compound; system; functional; remark; adsorbate net charge from Bader analysis [e]; change in vacuum level on adsorption [eV]; absolute net spin population of the adsorbate from Hirshfeld analysis [μ_B]
NO on anatase TiO2(101) fluorinated to 5.2 nm⁻² terminal F plus 5.2 nm⁻² bridging F; molecular adsorbate, areal density 0.86 nm⁻²; r2SCAN+rVV10; the gap nearly closes, so it's sensitive to the cell and method; 0.29; -0.77; 0.69